Computed values

When the (010) facet of orthorhombic Hf3ZrCN (Amm2, #38) (3.8 Å film) is calculated with PBEsol, the γ_surf is 2.3 J/m2.
When the (001) facet of monoclinic AuIn2Sn2 (C2/m, #12) (19.1 Å film) is calculated with revPBE (remark: doubtful: it includes the strain energy of another functional's geometry), the γ_surf is 0.3 J/m2.
When the (001) facet of monoclinic CoNiSi4 (C2/m, #12) (12.9 Å film) is calculated with PET-OMat-S (machine-learned potential), the γ_surf is 1.6 J/m2.
We ran PBEsol on the (11-20) facet of rhombohedral CuAlTe2 (R-3m, #166) (4.0 Å film) (remark: doubtful: it includes the strain energy of another functional's geometry) and found that its γ_surf is 0.2 J/m2.
We ran r²SCAN on the (11-20) surface of Hf2CN (R-3m) (4.8 Å film) (remark: doubtful: it includes the strain energy of another functional's geometry) and found that its γ_surf is 3.7 J/m2.
We ran PET-OMat-S (machine-learned potential) on the (11-20) surface of Al2AsSb (R3m) (8.5 Å film) and found that its γ_surf is 0.5 J/m2.
We ran PBEsol on the (11-20) facet of trigonal B2PSb (P3m1, #156) (3.5 Å film) (remark: doubtful: it includes the strain energy of another functional's geometry) and found that its γ_surf is 0.9 J/m2.
We ran optB88-vdW on the (001) facet of cubic PdSi (P213, #198) (9.8 Å film) (remark: doubtful: it includes the strain energy of another functional's geometry) and found that its γ_surf is 0.8 J/m2.
We ran r²SCAN on the (11-20) facet of rhombohedral AlBAs2 (R3m, #160) (3.7 Å film) (remark: doubtful: it includes the strain energy of another functional's geometry) and found that its γ_surf is 0.5 J/m2.
We ran MACE-MPA-0 (machine-learned potential) on the (11-20) surface of Ag2Cu2Al (R3m) (8.4 Å film) and found that its γ_surf is 0.9 J/m2.
When the (110) facet of tetragonal ordered PbSe0.2Te0.8 (I4/mmm, #139) (6.4 Å film) is calculated with PBEsol, the γ_surf is 0.2 J/m2.
We ran PBE on the (10-11) surface of Fe4Co (R-3m) (8.3 Å film) (remark: doubtful: it includes the strain energy of another functional's geometry) and found that its γ_surf is 3.6 J/m2.
When the (110) facet of monoclinic InTe (C2/m, #12) (12.4 Å film) is calculated with PBEsol, the γ_surf is 0.2 J/m2.
We ran PBE on the (10-10) facet of trigonal Cd3Zn3TeS2Se3 (P31m, #157) (6.3 Å film) and found that its γ_surf is 0.3 J/m2.
We ran vdW-DF on the (001) facet of monoclinic CoCuTe4 (P21/c, #14) (12.7 Å film) (remark: doubtful: it includes the strain energy of another functional's geometry) and found that its γ_surf is 0.2 J/m2.
We ran PET-MAD-S 1.6 (machine-learned potential) on the (100) facet of tetragonal BaTe3 (P-421m, #113) (7.9 Å film) and found that its γ_surf is 0.2 J/m2.
We ran PET-OMat-S (machine-learned potential) on the (010) surface of Co4HfZrSi4 (C2/m) (5.5 Å film) and found that its γ_surf is 2.4 J/m2.
When the (001) facet of orthorhombic AuCuSn2 (Pnnm, #58) (6.6 Å film) is calculated with MACE-MPA-0 (machine-learned potential), the γ_surf is 0.6 J/m2.
We ran PBEsol on the (010) facet of orthorhombic Ta2W3 (Fmmm, #69) (9.1 Å film) and found that its γ_surf is 3.1 J/m2.
We ran SevenNet-0 (machine-learned potential) on the (100) facet of monoclinic ordered Ta0.2Nb0.8Ru (C2/m, #12) (13.2 Å film) and found that its γ_surf is 1.5 J/m2.
When the (110) surface of Mo (Im-3m) (4.5 Å film) is calculated with PBEsol (remark: doubtful: it includes the strain energy of another functional's geometry), the γ_surf is 3.0 J/m2. When Mo (Im-3m) is measured, the mean surface energy is 2.6 J/m².
We ran PBEsol on the (100) surface of Cs2PdI6 (I4/mmm) (17.7 Å film) and found that its γ_surf is 0.1 J/m2.
We ran PET-OMat-S (machine-learned potential) on the (110) facet of cubic Heusler Mn3Ge (Fm-3m, #225) (8.0 Å film) and found that its γ_surf is 1.9 J/m2.
We ran r2SCAN+rVV10 on the (100) surface of W4Mo (C2/m) (6.4 Å film) (remark: doubtful: it includes the strain energy of another functional's geometry) and found that its γ_surf is 4.2 J/m2.
When the (100) facet of orthorhombic TiSi (Cmmm, #65) (9.0 Å film) is calculated with PBEsol, the γ_surf is 1.8 J/m2.
When the (111) facet of cubic NbCd3 (Pm-3m, #221) (12.2 Å film) is calculated with PBEsol, the γ_surf is 1.6 J/m2.
We ran PBE on the (100) facet of orthorhombic HfTiN (Pmn21, #31) (4.7 Å film) (remark: doubtful: it includes the strain energy of another functional's geometry) and found that its γ_surf is 2.4 J/m2.
We ran r²SCAN on the (001) facet of orthorhombic Ti3O5 (Cmcm, #63) (5.0 Å film) (remark: doubtful: it includes the strain energy of another functional's geometry) and found that its γ_surf is 1.1 J/m2.
We ran LDA on the (111) surface of Cs2TeCl6 (Fm-3m) (17.4 Å film) and found that its γ_surf is 0.1 J/m2.
When the (010) facet of orthorhombic ordered Hf0.5Ti0.5S2 (Cmmm, #65) (8.4 Å film) is calculated with PET-MAD-S 1.6 (machine-learned potential), the γ_surf is 0.2 J/m2.
We ran MEAM (force field) on the (110) facet of monoclinic CoAl7 (P2/m, #10) (9.6 Å film) and found that its γ_surf is 0.7 J/m2.
We ran PBE on the (110) facet of tetragonal PdNiSi2 (P4mm, #99) (6.8 Å film) (remark: doubtful: it includes the strain energy of another functional's geometry) and found that its γ_surf is 0.9 J/m2.